Simulation summary

| Compound | System | Functional | Remark | Distance from the Zr atom to its nearest neighbour, O (charge +1) [Å] | Displacement of the Zr atom from the lattice site (charge +1) [Å] |
|---|---|---|---|---|---|
| rhombohedral BaTiO<sub>3</sub> | substitutional zirconium on the titanium site (ZrTi) | r²SCAN | this charge state isn't settled | 2.06 | 0.15 |